Calculations on interstitial Si (Si_i) in beta-trisilicon tetranitride in P6_3/m (charge +3, spin 1/2, about Cs symmetry, nucleus: N with 3 Si at 1.74 Å, 3.36 Å from the atom with the most spin) with PBEsol on HSE06 geometries yield an isotropic ¹⁴N hfcc of 2.15 MHz, a dipolar hyperfine coupling T of ¹⁴N (A∥ = A_iso + 2T) of 1.99 MHz, a ¹⁴N nuclear quadrupole coupling constant of -1.93 MHz and a ∫(ρ↑ − ρ↓) dV over the atom's Voronoi cell of 0.044 electrons. Calculations on the C-vacancy pair (C_N–V_N) in 2H-aluminium nitride (charge -1, spin 1/2, about Cs symmetry, nucleus: N with 4 Al at 1.86 to 1.91 Å, 1.9 Å from the atom with the most spin, mean of 2 alike) with r2SCAN on HSE06 geometries (remark: in a test radical the isotropic part was over 25% off the all-electron value) yield an isotropic ¹⁴N hfcc of 15.8 MHz and a dipolar hyperfine coupling T of ¹⁴N (A∥ = A_iso + 2T) of 1.52 MHz. Calculations on the Fe-H pair (Fe_Ga–H_i) in hexagonal gallium mononitride (charge 0, spin 2, about Cs symmetry, nucleus: N with 3 Ga at 1.92 to 1.94 Å and 1 Fe at 1.94 Å, 1.94 Å from the atom with the most spin) with DD-PBE0 on HSE06 geometries yield an isotropic ¹⁴N hfcc of 2.30 MHz, a dipolar hyperfine coupling T of ¹⁴N (A∥ = A_iso + 2T) of 0.55 MHz, a ¹⁴N nuclear quadrupole coupling constant of -1.26 MHz and a ∫(ρ↑ − ρ↓) dV over the atom's Voronoi cell of 0.112 electrons.